Calculated properties

| Compound | System | Method | Remark | Result |
|---|---|---|---|---|
| reaction Rh(C2H4)2(Cp)* → Rh(C2H4)2* + (Cp)* on Rh(111) precovered with 12.7 H per nm² | cell cross-section 1.57 nm^2 | optB88-vdW//rev-vdW-DF2 | the same calculation in rev-vdW-DF2 missed its lab check on clean surfaces' barriers; DFT didn't follow the whole path; the saddle is mainly another motion than the bond's breaking | transition-state energy relative to the adsorbed reactant 0.51 eV |
| Ru(CH3C(CH2)CC(CH2)CH3)* → Ru* + CH3C(CH2)CC(CH2)CH3* on Ru(10-11) | - | rev-vdW-DF2 | this method missed its lab check; only an estimate, as no saddle converged | transition-state energy relative to the adsorbed reactant 0.63 eV |
| the reaction CHCHC* → CCHC* + H* on Ir(211) | - | r²SCAN+rVV10//rev-vdW-DF2 | the same calculation in rev-vdW-DF2 missed its lab check | transition-state energy relative to the adsorbed reactant 1.23 eV |
| SiHF* → SiH* + F* on the Si/Ti-terminated C54-TiSi2(131) surface (lattice parameters a < b < c) | - | optB88-vdW//rev-vdW-DF2 | the same calculation in rev-vdW-DF2 missed its lab check; the saddle is mainly another motion than the bond's breaking | transition-state energy relative to the adsorbed reactant 0.18 eV |
| the reaction SiI3OCH(CH2N(CH3)2)(CH3)* → dmap* + SiI3* on Ni/Si-terminated NiSi(111) | dmap: 1-dimethylamino-2-propoxide | r²SCAN+rVV10//rev-vdW-DF2 | the same calculation in rev-vdW-DF2 missed its lab check; a lower path, on which other bonds change too, may exist; it probably has a faster way to split; only an estimate, as no saddle converged | transition-state energy relative to the adsorbed reactant 1.19 eV; transition-state level on the energy profile, with the gas-phase reactant as zero -0.80 eV |
| the reaction Si3H8* → SiH3SiH2* + SiH3* on Si-terminated CoSi2(111) precovered with 16.1 Si per nm² | 1.12 nm² cell | optB88-vdW//rev-vdW-DF2 | the same calculation in rev-vdW-DF2 missed its lab check on clean surfaces' barriers | transition-state energy relative to the adsorbed reactant 1.03 eV; reverse E_a relative to isolated adsorbed products 2.18 eV; transition-state level on the energy profile, with the gas-phase reactant as zero 0.45 eV; transition-state destabilization relative to the clean surface, both energies referenced to the gas (positive = less stable) 0.19 eV |
| the reaction Al(EtCp)I* → Al(EtCp)* + I* on Al/Co-terminated CoAl(110) | - | rev-vdW-DF2 | this method missed its lab check; an earlier saddle may be higher | transition-state energy relative to the adsorbed reactant 0.49 eV |
| conversion of cyclo[CCCHCHCHCH]* to cyclo[CCCCHCHCH]* + H* over Si-terminated t-WSi2(112) (t = tetragonal) | - | optB88-vdW//rev-vdW-DF2 | the same calculation in rev-vdW-DF2 missed its lab check; a much lower path may exist | transition-state energy relative to the adsorbed reactant 1.49 eV |
| reaction AlH3(N(CH3)3)* → AlH2(N(CH3)3)* + H* on Al-terminated θ-CuAl2(001) precovered with 2.2 acac per nm² | 1.83 nm² cell, acac: acetylacetonate | RPBE//rev-vdW-DF2 | the surface itself rearranges; the layer rearranges into a higher form than its reference, and a lower one may exist; the layer has a lower arrangement that the search missed; the barrier may be too high, as the path starts above the reactants' lowest state; the reactant is unbound in this method, so this means little | transition-state energy relative to the adsorbed reactant 0.64 eV |
| the reaction SiBr2N(CH3)2* → N(CH3)2* + SiBr2* on Si-terminated tetragonal MoSi2(112) | - | RPBE//rev-vdW-DF2 | - | transition-state energy relative to the adsorbed reactant 0.17 eV |
| reaction Ti(NH3)CpCl2* → TiCpCl2* + NH3* on N/Ti-terminated TiN(100) | - | rev-vdW-DF2 | this method missed its lab check | transition-state energy relative to the adsorbed reactant 0.05 eV |
| N-transfer step from adsorbed CH3N to the Co(0001) surface, CH3N* → CH3* + N* | - | optB88-vdW//rev-vdW-DF2 | the same calculation in rev-vdW-DF2 missed its lab check | transition-state energy relative to the adsorbed reactant 1.56 eV |
| the reaction BO* → B* + O* on Al-terminated γ-TiAl(110) | - | RPBE//rev-vdW-DF2 | - | transition-state energy relative to the adsorbed reactant 1.14 eV |
| dissociation of adsorbed CHNH into adsorbed CNH and H on Mo/N-terminated β-Mo2N(001) | - | r²SCAN+rVV10//rev-vdW-DF2 | the same calculation in rev-vdW-DF2 missed its lab check | transition-state energy relative to the adsorbed reactant 0.58 eV |
| *Al(CH3)Cl2 → *Al(CH3)Cl + *Cl on RuAl(100) (Al-terminated) | - | optB88-vdW//rev-vdW-DF2 | the same calculation in rev-vdW-DF2 missed its lab check | transition-state energy relative to the adsorbed reactant 0.50 eV; transition-state level on the energy profile, with the gas-phase reactant as zero -1.75 eV |
| the reaction CCHCHCCCO* → CCHCHCC* + CO* on Mo(111) | - | rev-vdW-DF2 | this method missed its lab check; the barrier may be too low, as DFT didn't follow the whole path | transition-state energy relative to the adsorbed reactant 0.67 eV |